DFT results

bcc W(110) surface with one O adatom per surface cell, lateral cell area of 114 Å²
functional: r²SCAN
mean W-O bond length between added atoms and the substrate: 2.05 Å